First-principles data

Ta4ZnC2P [P-6m2] was studied in DFT-r2SCAN (remark: metallic, and in good metals electrons carry most of the heat), where its electronic thermal conductivity LσT at 300 K (Wiedemann–Franz) equals 22 W/(m K), its Pugh's ductility index (B/G) equals 1.52, its longitudinal acoustic velocity equals 5.54 km/s, its sound velocity v_T (shear mode) equals 3.28 km/s, its average speed of sound equals 3.63 km/s, its Debye temperature (Θ_D) equals 450 K and its theoretical minimum κ_L equals 1.2 W/(m K). SrAu2Al [Pnma] was studied in DFT-r2SCAN, where its hyperbolic bandwidth equals 0.00 eV and its average interband ε₂ between 800 and 2500 nm equals 40. Within r²SCAN+U, CsNpNbO6 [Imma] is found to have an occupation n_4d per Nb atom of 2.4, a mean energy of the filled niobium 4d states measured from the valence band edge of -3.55 eV, an occupation n_2p per O atom of 4.7 and a mean energy of the filled oxygen 2p states measured from the valence band edge of -2.11 eV. Within DFT-r2SCAN, Tb2Ni3B6 [Cmmm] is found to have a lightness (L*) of 77, a redness (a*) of 4, a CIE b* of 4 and a C*_ab of 6. Ba4Zn4N [I4/mmm] was studied in DFT-r2SCAN, where its λ_dip (reflectance) equals 590 nm and its dip reflectance equals 30 %. Within r²SCAN+U+rVV10, In2Cr3F8 [P-1] is found to have a m_e* of 1.50 m_0. Within DFT-r2SCAN, LaMg2Zn2In2 [R-3m] is found to have a La 5d contribution to N(E_F) in states per eV per La atom of 0.70, a La 4f contribution to N(E_F) in states per eV per La atom of 0.065, a Zn 3d contribution to N(E_F) in states per eV per Zn atom of 0.006, an In 5s contribution to N(E_F) in states per eV per In atom of 0.007 and an In 5p contribution to N(E_F) in states per eV per In atom of 0.24. Ba2HfTiN4 [P4mm] was studied in DFT-r2SCAN, where its elastic tensor component C11 equals 180 GPa, its elastic tensor component C12 equals 127 GPa, its elastic tensor component C13 equals 72.5 GPa, its elastic tensor component C33 equals 132 GPa, its elastic tensor component C44 equals 36.5 GPa and its elastic tensor component C66 equals 118 GPa.